Computed values

Calculations on the etch step (*Si)SiF3 + Br(g) → *Si• + SiBrF3(g) (Br• breaking the last Si-Si back bond; once the site has reacted with 2 F2) on Si(110) with one F bonded to every outermost Si atom (1.25 nm² cell) with HSE06-D3(BJ)//r²SCAN+rVV10 (remark: not checked against measurements; without the halogen atom's spin-orbit coupling) yield an adsorption energy of the unreacted molecule (negative = exothermic) of -0.16 eV, an energy of the separated products relative to the separated reactants of -2.73 eV and a ΔE_rxn (separated reactants → adsorbed products, before desorption) of -3.04 eV.
With rev-vdW-DF2//r²SCAN+rVV10, we obtain for the reaction O-H* + ScCp3 → O-Sc(C5H5)2* + CpH (first ligand exchange) on α-cristobalite SiO2(101) with a single-silanol surface concentration of 4.9 × 10¹⁴ cm⁻² (1.63 nm² cell) (remark: not checked against measurements; a ligand has slipped in that state) an energy of adsorption of the unreacted species (exothermic taken as negative) of -1.10 eV.
Calculations on the etch step (*Ge)2(*GeCl)GeCl + H2O(g) → (*Ge)2GeCl(OH) + *GeHCl (H2O breaking the Ge-Ge dimer bond) on Ge(100)-(2×1), with one Cl on each dimer atom (1.28 nm² cell) with HSE06-D3(BJ)//r²SCAN+rVV10 with a ωB97M-V cluster correction (remark: not checked against measurements) yield an adsorption energy of the pre-reaction complex (negative if exothermic) of -0.53 eV.
With rev-vdW-DF2//r²SCAN+rVV10, we obtain for the etch step (*N)2(*NH)SiH + H2O(g) → (*N)2SiH(OH)···*NH2 (H2O adding across the Si-N back bond (to *NH)) on β-Si3N4(0001) with 6.0 Si-H and 6.0 NH per nm² (1.50 nm² cell) (remark: not checked against measurements) an adsorption energy of the pre-reaction complex (negative if exothermic) of -0.37 eV and a ΔE_rxn from isolated reactants to product of 0.54 eV.
With HSE06-D3(BJ)//r²SCAN+rVV10, we obtain for the etch step CH2F2(g) → CH2F (on 1 Al and 1 O) + F (on 1 Al) (CH2F2 breaking its C-F bond) on amorphous-phase Al2O3 with a clean, unfunctionalized surface (1.11 nm² cell) (remark: not checked against measurements; one patch of a glass that a learned potential made) an adsorption energy of the pre-reaction complex (negative if exothermic) of -0.68 eV and a ΔE_rxn from isolated reactants to product of -2.63 eV.
Calculations on the etch step *GaCl + HCl(g) → *GaCl-Cl + H (on 1 N), where Cl is shared with Ga and Ga (HCl splitting its H-Cl bond) on GaN(0001):Cl (3 Cl per 4 top Ga) (at a site where one Ga atom starts bonded to N at 1.94, N at 1.95, N at 1.97, Cl at 2.17 Å, 1.05 nm² cell) with HSE06-D3(BJ)//r²SCAN+rVV10 (remark: not checked against measurements; the polar slab has an unscreened field) yield an adsorption energy of the unreacted molecule (negative = exothermic) of -0.22 eV and a reaction energy referenced to the separated reactants of 0.77 eV.